Computed values

We ran ωB97M-V//ωB97X-D3(BJ) on the SnHCl + H⁻ channel of DEA to gaseous SnH2Cl (remark: not checked against measurements) and found that its 0 K thermochemical limit for the reaction is 0.83 eV.

When the reaction 1/2 Br2(g) → Br(surface) on Br-covered Pt(111) at a coverage of 1.2 Br atoms/nm², starting from the clean surface (A = 0.80 nm² per surface cell) is calculated with r²SCAN+rVV10 (remark: this method missed its lab check; r2SCAN+rVV10's magnetism here may be an artefact), the mean reaction energy between zero coverage and this coverage is -1.77 eV.

When TiBr4 + AlH3 → TiHBr3 + AlH2Br (gas-phase ligand exchange) is calculated with ωB97X-D3(BJ), the r_Ti–H (new bond in product 1) is 1.65 Å, the Mayer bond order (MBO) of the newly formed Ti–H bond in the first product is 0.97, the Hirshfeld charge of Ti in the first product is 0.34 e, the length of the new aluminum–bromine bond in the second reaction product is 2.25 Å, the Al–Br Mayer bond order in the second product (new bond) is 1.18 and the charge on the aluminum centre in the second product by Hirshfeld partitioning is 0.49 e.

When solid Hf(C11H19O4)2(NEt2)2 (C11H19O4 has SMILES CC(C)(C)OC(=O)C=C([O-])OC(C)(C)C) (molecular crystal in P-1 with Z = 4 in the primitive cell, ordered approximant of a disordered structure) is calculated with r²SCAN+rVV10//rev-vdW-DF2 (remark: the same calculation in rev-vdW-DF2 missed its lab check on differences between like compounds), the E_sub (no ZPE or thermal corrections) is 177.7 kJ mol⁻¹ and the molar enthalpy of sublimation at T = 298 K, taken as the electronic sublimation energy minus 2RT is 172.7 kJ mol⁻¹.

We ran ωB97M-V//ωB97X-D3(BJ) on the gas-phase ion-pair formation e⁻ + Si(vinyl)3 → Si(vinyl)2⁺ + C2H3⁻ + e⁻ (remark: not checked against measurements) and found that its 0 K thermochemical limit for the reaction is 9.86 eV.

When the reaction Si-O + H2O → Si-OH + H-O of one molecule with one Si-O bond in Si27C18O45H54 supercell representing low-k OSG (SiCOH) with 2 terminal methyls per 3 Si (transition structure for one 1.63 Å bond taken as typical, between an attacked Si with 3 O and 1 C nearest neighbours and a leaving O with 2 Si at 145° to the bond) is calculated with r²SCAN+rVV10 (remark: the glass is a bond-switching model), the imaginary frequency (rest of the glass fixed) is 474 cm⁻¹, the internuclear distance r between the attacked silicon and the leaving oxygen is 2.00 Å, the Si–O distance (attacked atom to the molecule's O) is 1.85 Å, the separation of the migrating hydrogen from the molecule-derived oxygen is 1.12 Å and the separation between the departing oxygen and the hydrogen being transferred is 1.29 Å.

We ran transition-state theory on ωB97M-V//r²SCAN+rVV10 on the reaction Si-H* + EtOH → Si-OEt* + H2 (EtOH = ethanol) on dimerized Si(100)-(2×1) surface saturated with one H atom per dimer atom (surface cell area 1.18 nm², p = 10 Pa) (remark: r2SCAN+rVV10 missed its lab check on sticking probabilities; with estimated vibrations) and found that its log10(net TOF / s⁻¹) at 150 °C, without competing reactions is -13.5, its log10(net TOF / s⁻¹) at 250 °C, without competing reactions is -10.8, its log10(net TOF / s⁻¹) at 350 °C, without competing reactions is -9.0 and its log10(net TOF / s⁻¹) at 450 °C, without competing reactions is -7.6.

We ran PBEsol ΔSCF on r²SCAN+rVV10 geometries on a C atom (bonded to 2 H and 2 C; one of 2 alike) of intact adsorbed butanal on a-Si3N4 with 4.3 NH2 sites and 4.3 NH sites per nm² of surface (adsorbed at a surface density of 0.86 × 10¹⁴ per cm²) (remark: not checked against measurements; one small patch, and a learned potential made the glass; the surface is metastable, as it has a lower form; at best metastable, as a reacted form is lower) and found that its core-level C 1s binding-energy shift (relative to C bonded to 2 H and 2 C in gaseous butanal, 1.52 and 1.52 Å from its heavy neighbours) is -1.38 eV.

We ran r²SCAN+rVV10 on a surface Ru atom (bonded to O and 9 Ru, and to C and S of the adsorbate; 1.1 Å below the adsorbate-free surface's top heavy atom) beside intact adsorbed COS on (2×2)-O/Ru(0001) (0.25 ML, hcp hollow) (adsorbed at a surface density of 0.99 × 10¹⁴ per cm²) (remark: partly dissociated, with a bond stretched by over 18%; at best metastable, as a reacted form is lower) and found that its internuclear distance of the ruthenium-oxygen bond is 2.06 Å, its smallest bond length d(Ru–Ru) is 2.60 Å, its longest Ru–Ru bond is 2.85 Å, its distance from surface Ru to the bonded C atom of the adsorbate is 2.18 Å and its distance from surface Ru to the bonded S atom of the adsorbate is 2.36 Å.

When SiHMe3 adsorbed on a free monolayer of MoS2 (molecular adsorption, coverage 0.72 nm⁻²) is calculated with r²SCAN+rVV10, the deformation energy of the surface is 0.00 eV, the distortion energy of the adsorbate, E_dist,ads is 0.00 eV, the interaction energy between the deformed adsorbate and the deformed surface is -0.32 eV and the non-local van der Waals contribution to the adsorption energy is -0.26 eV.

We ran ωB97M-V/SMD//B3LYP-D4 on the first intermediate in the aqueous cleavage of the Si-Ge bond of SiHF2-GeH3 (a cluster model of SiGe) by F⁻ (3 further explicit waters, etchant at 1 mol/L, associative path; at this point: adduct) and found that its Wiberg bond order between the central Si and the leaving Ge is 0.90, its IAO charge on the central Si atom is 1.40 e and its q_IAO(leaving Ge) is 0.11 e.

We ran transition-state theory on rev-vdW-DF2//r²SCAN+rVV10 on the reaction Ru(tmm)(CO)3 → C7H5O3Ru* + H* (by C-H scission; Ru(tmm)(CO)3 = tricarbonyl(trimethylenemethane)ruthenium) at a full inhibitor layer of trimethoxy(propyl)silane (bound by Si(nPr)(OMe)3 → SiC5H13O2* + CH2O* + ½ H2; 2.0 per nm²) on clean (110) surface of molybdenum (surface cell area 1.54 nm², p = 10 Pa) (remark: not checked against measurements; an unconfirmed saddle; with estimated vibrations) and found that its Arrhenius activation energy of the surface reaction starting from the adsorbed state at 250 °C is 0.67 eV, its log10 of the rate constant from the adsorbed state in s⁻¹ at 250 °C is 4.2, its log10(k_−1/s⁻¹) for the reverse step at 250 °C is 6.9 and its log10 of the reactive uptake coefficient at 250 °C is -8.8.

We ran ωB97X-D3(BJ) on gaseous BCl2(OPh)⁺ (doublet, cation of: dichloro(phenoxy)borane) and found that its Hirshfeld spin population on the phenoxo ligand is 0.97.

We ran r²SCAN-D4//ωB97X-D3(BJ) on the gas-phase dissociation TiCp(OH)2 → Ti(OH)2 + Cp (remark: not checked against measurements) and found that its D_0 is 4.00 eV.

We ran RPBE ΔSCF on r²SCAN+rVV10 geometries on a surface Al atom (bonded to 6 Ni and 4 Al, and to Ga of the adsorbate; level with the adsorbate-free surface's top heavy atom) beside reacted GaEt3 (split into C4H10Ga (on Al and Ni) and C2H5 (on Al and Ni)) on clean (110) surface of NiAl (adsorbed at a surface density of 1.08 × 10¹⁴ per cm²) (remark: its lab check passed, but had no case like this; other products may be lower) and found that its Al 2p3/2 core-level shift with respect to the substrate line is 0.07 eV.

We ran ωB97X-D3(BJ) on gaseous ZrCp⁻ (triplet, anion of: (cyclopentadienyl)zirconium) and found that its central atom–ligand distance d(Zr–C) is 2.448 Å.